Computed values

the aqueous cleavage of the Si-O bond of Si(OH)3-OSi(OH)3 (a cluster model of SiO2) by H3PO4, 1 further explicit water, etchant at 1 mol/L, associative path
functional: LC-ωPBE-D3(BJ)/SMD//B3LYP-D4
remark: this method missed its lab check
ΔG‡ at 25 °C (maximum rise in G from the reactants or any prior minimum): 74.8 kJ mol⁻¹
log10 of the Eyring rate constant per bond (s⁻¹) at 25 °C and 1 M etchant: -0.3

the aqueous cleavage of the Si-N bond of SiCl(OH)2-NHSiH3 (a cluster model of nitride with leftover Cl) by F⁻ with NH4⁺, 3 further explicit waters, etchant at 1 mol/L, its parts already together, associative path
functional: LC-ωPBE-D3(BJ)/SMD//B3LYP-D4
remark: this method missed its lab check; ωB97M-V's Si-N barriers are far below those from measured etch rates
ΔG‡ at 25 °C (maximum rise in G from the reactants or any prior minimum): 58.5 kJ mol⁻¹
decadic logarithm of the Eyring–Polanyi rate per bond in s⁻¹ at 25 °C with the pre-formed etchant complex at 1 mol dm⁻³: 2.5

wet-chemical oxidation of the Ge–Ge bond in the germanium model Ge(OH)2F-GeH3 with aqueous H2O2 as the oxidant, stepwise oxidation mechanism, 3 additional explicit waters, etchant concentration 1 mol/L
functional: ωB97M-V/C-PCM//B3LYP-D4
remark: this method missed its lab check; ωB97M-V's barriers for Ge and SiGe are far above those from measured etch rates
ΔG‡ at 25 °C (maximum rise in G from the reactants or any prior minimum): 105.1 kJ mol⁻¹
log10 of the Eyring rate constant per bond (s⁻¹) at 25 °C and 1 M etchant: -5.6

Si-H scission in SiH2(CH3)-H, a cluster model of hydrogen-rich SiC or SiCO, by HF2⁻ in water, associative attack at 1 molar etchant, with 3 more water molecules included explicitly
functional: LC-ωPBE-D3(BJ)/SMD//B3LYP-D4
remark: this method missed its lab check
ΔG‡ at 25 °C (maximum rise in G from the reactants or any prior minimum): 84.1 kJ mol⁻¹
log10 of the Eyring rate constant per bond (s⁻¹) at 25 °C and 1 M etchant: -1.9

OH⁻ attack on a SiH2(GeH3)-GeH3 cluster representing SiGe with Si–Ge bond rupture in aqueous medium, associative attack at 1 molar etchant, with 2 more water molecules included explicitly
functional: LC-ωPBE-D3(BJ)/SMD//B3LYP-D4
remark: this method missed its lab check; ωB97M-V's barriers for Ge and SiGe are far above those from measured etch rates
ΔG‡ at 25 °C (maximum rise in G from the reactants or any prior minimum): 51.3 kJ mol⁻¹
log10 of the Eyring rate constant per bond (s⁻¹) at 25 °C and 1 M etchant: 3.8

the aqueous cleavage of the Si-N bond of Si(CH3)2(NH2)-NHSiH3 (a cluster model of SiCN) by HO2⁻ (keeping its O-O bond), 3 further explicit waters, etchant at 1 mol/L, an alternative to the lowest path found, associative path
functional: PBE0-D3(BJ)/SMD//B3LYP-D4
remark: this method missed its lab check; ωB97M-V's Si-N barriers are far below those from measured etch rates
ΔG‡ at 25 °C (maximum rise in G from the reactants or any prior minimum): 80.9 kJ mol⁻¹

aqueous reaction Si(OH)3-CH3 + H2O (Si–C cleavage, low-k organosilicate cluster model), no further explicit waters, etchant at 1 mol/L, an alternative to the lowest path found, dissociative path
functional: DLPNO-CCSD(T)/CBS//B3LYP-D4 plus ωB97M-V/SMD solvation
remark: this method missed its lab check
ΔG‡ at 25 °C (maximum rise in G from the reactants or any prior minimum): 238.7 kJ mol⁻¹

the aqueous cleavage of the Si-F bond of Si(SiH3)3-F (a cluster model of silicon after a halogen's etch) by acid hydrolysis with H3O⁺, 6 further explicit waters, etchant at 1 mol/L, direct path with no adduct
functional: LC-ωPBE-D3(BJ)/SMD//B3LYP-D4
remark: this method missed its lab check; probably too high, as the hydronium must stay beside the bond
ΔG‡ at 25 °C (maximum rise in G from the reactants or any prior minimum): 54.3 kJ mol⁻¹
log10 of the Eyring rate constant per bond (s⁻¹) at 25 °C and 1 M etchant: 3.3